According to HSE06, Hf on Al's site next to a vacancy of O in α-Al2O3 (R-3c) (charge -2, spin 1/2, about C1 symmetry, nucleus: Al with 3 O at 1.78 to 1.88 Å, 2.57 Å from the atom with the most spin) (remark: the isotropic part lacks core polarization) has an aluminum-27 A-tensor principal value closest to zero of 94.7 MHz, an aluminum-27 A-tensor principal value ranked second by magnitude of 96.8 MHz and an aluminum-27 A-tensor principal value with the largest magnitude of 112 MHz.